Simulation summary

r2SCAN+rVV10 predicts that Si0.5Ge0.5(100) with the buckled-dimer p(2×2) reconstruction, originally bare, with an adsorbed Cl density of 6.5 atoms nm⁻² (1.23 nm² slab cell) (remark: from a provisional projection; one random arrangement of the alloy) has an ICOHP before modification, averaged over the intact back bonds to the Ge and Si neighbors of surface Si that goes on to bind 1 added Cl of -5.56 eV and an average ICOHP of intact back bonds to Ge and Si after modification, for surface Si bonded to 1 added Cl of -5.25 eV.